{"formula": "orthorhombic SbInO3", "sg": "No. 33", "xc": "r2SCAN", "hole mass (harmonic mean over directions) [m_e]": 1.661}